Computed values

crystal, symmetry, case, functional, remark, result
wurtzite AlP, -, "S_P, dopant: S, 25%", r2SCAN, -, calculated gap between filled and empty levels 0.000 eV
Ta2O5, Cmmm, "Vac_O[0] (site 1 of 3), cell size N_atoms = 28", PBEsol, -, mean outward shift of the defect site's first shell of neighbours 0.056 Å; largest shift of a host atom 0.215 Å
TiSi(100) slab, Cmmm, slab thickness = 10.9 Å, LDA, doubtful: it includes the strain energy of another functional's geometry, surface energy 1.99 J/m²
Zn2SSe, R3m, "neutral Se vacancy (site 1 of 2), 32-atom cell, from the pure elements", PBEsol, -, formation energy 3.44 eV
KCu3S2, C2/m, "(100) surface, 13.2 Å film", PBE+D3, doubtful: it includes the strain energy of another functional's geometry, surface energy 0.78 J/m²
ordered Ga0.5Al0.5P, P3m1, "Pb_Al (site 2 of 3), 1 in every 9 substituted", r²SCAN+rVV10, doubtful, net spin moment of the cell 0.125 μB; largest spin moment on one atom 0.014 μB
In2Al2SbPAs2, Pm, -, r2SCAN, -, formation energy -0.42 eV per atom
GeAsSe, -, sheet, PBEsol, -, electron affinity 3.79 eV
FeB-type MnB(001) slab, Pnma, slab thickness = 8.1 Å, PBEsol, doubtful, density of states within about 0.2 eV of the Fermi level 0.662 states/eV per atom
GaAlAsSb(11-20) slab, P3m1, slab thickness = 6.2 Å, PBE, -, electron affinity 4.62 eV
Al6As4BiSb, C222, -, HSEsol, doubtful: it includes the strain energy of another functional's geometry, energy of mixing from Al3As2Bi and Al3As2Sb in the I-4m2 structure 0.573 meV/atom
PdNb2Se6, -, two-dimensional crystal, r2SCAN, -, work function 5.28 eV